Simulation summary

HSE06@PBE run on Al₂AsSb(11-20) surface [P3m1], 8.4 Å thin film finished: calculated VBM–CBM gap = 1.86 eV
DFT (r2SCAN) run on Cd₃Hg₂S₃Se₂(11-20) surface [R3m], 4.3 Å thin film finished: E_vac − E_VBM = 5.87 eV
DFT-PBEsol run on β-BaCu₂S₂(1 0 0) surface, 5.8 Å thin film finished: E_vac − E_VBM = 3.59 eV
LAK run on Pb₆S₅Se(1 0 0) surface [C2/m], 19.2 Å thin film (remark: doubtful: it includes the strain energy of another functional's geometry) finished: specific surface energy = 0.39 J m-2
DFT (r2SCAN) run on In4GaAs2Sb3 [Cm], neutral In vacancy (site 4 of 4), 30-atom cell finished: calculated energy gap between occupied and unoccupied states = 0.000 eV
DFT (r2SCAN) run on Li₆AgZn(10-10) surface [R-3m], 5.2 Å thin film finished: work function = 2.99 eV
DFT-PBE run on LiCdGa₂ [P2/m], neutral point defect V_Li (site 2 of 2), 24-atom supercell (remark: doubtful: the k-mesh, or the interpolation on it, may be too coarse) finished: average DOS within approximately ±0.4 eV of the Fermi level = 0.314 states/eV per atom
DFT-PBE run on IrPtO4 [Cmmm], (100) surface, 6.4 Å film finished: specific surface energy = 0.74 J m-2